MgZr3N (Pmmm), pressure: 4 GPa; DFT-HSE06; density of states within about 0.2 eV of the Fermi level: 0.369 states/eV per atom
Sc4SiSeS2 (P2/m); DFT-HSE06; density of states within about 0.2 eV of the Fermi level: 0.293 states/eV per atom
HfCuIn (P63/mmc); r²SCAN-L; density of states within about 0.2 eV of the Fermi level: 0.749 states/eV per atom
AuSn2 (R-3m); DFT-HSE06; density of states within about 0.2 eV of the Fermi level: 0.381 states/eV per atom; mean Fermi velocity: 10.33 10⁵ m/s
CrIr5 (P-62m); DFT (LDA); density of states within about 0.2 eV of the Fermi level: 0.802 states/eV per atom
In4BAs3Sb2 (R3m); DFT-PBEsol; density of states within about 0.2 eV of the Fermi level: 0.083 states/eV per atom; shear modulus (Hill average): 17.54 GPa; Young's modulus (Hill average): 47.36 GPa; elastic constant C11: 68.48 GPa; elastic constant C12: 46.48 GPa; elastic constant C13: 34.24 GPa
TiNbVBi (I4/mmm), (100) plane strained biaxially by -0.5%; MGGAC; density of states within about 0.2 eV of the Fermi level: 0.705 states/eV per atom
VWN (Imma); optB88-vdW; density of states within about 0.2 eV of the Fermi level: 0.464 states/eV per atom
Pt3Ir3GeSi2 (P-62m); DFT-PBEsol; density of states within about 0.2 eV of the Fermi level: 0.641 states/eV per atom
Ga2InSb2 (P-3m1); DFT-PBEsol; density of states within about 0.2 eV of the Fermi level: 0.384 states/eV per atom; Drude plasma energy (mean over directions): 5.141 eV; Drude plasma energy (in the basal plane): 5.403 eV; Drude plasma energy (along c): 4.573 eV; resistivity times mean free path, ρλ (mean over directions): 16.54 10⁻¹⁶ Ω m²; resistivity times mean free path, ρλ (in the basal plane): 14.96 10⁻¹⁶ Ω m²
InGa2AlN2As2 (Pm), at 2 GPa; BEEF-vdW; density of states within about 0.2 eV of the Fermi level: 0.142 states/eV per atom
Ru2Pt3Ag (P4/mmm), on the lattice of Ru2Ni3Ag; DFT-PBEsol; density of states within about 0.2 eV of the Fermi level: 1.014 states/eV per atom
Rh4Ni (I4/m), at 2.5 GPa; DFT-r2SCAN; density of states within about 0.2 eV of the Fermi level: 1.438 states/eV per atom
TiNiGe (P4/nmm); WC; density of states within about 0.2 eV of the Fermi level: 0.505 states/eV per atom
VSn (P6/mmm); DFT-PBEsol; density of states within about 0.2 eV of the Fermi level: 0.851 states/eV per atom; Drude plasma energy (mean over directions): 2.909 eV; Drude plasma energy (in the basal plane): 3.277 eV; Drude plasma energy (along c): 1.975 eV; resistivity times mean free path, ρλ (mean over directions): 15.93 10⁻¹⁶ Ω m²; resistivity times mean free path, ρλ (in the basal plane): 12.73 10⁻¹⁶ Ω m²
Sc2NiAl (P4/mmm); MS0; density of states within about 0.2 eV of the Fermi level: 0.543 states/eV per atom; mean Fermi velocity: 4.000 10⁵ m/s